Simulation summary

Within r²SCAN+rVV10, K2Au2UTe4 (space group C2/m) is found to have a heat of formation of -0.83 eV atom⁻¹.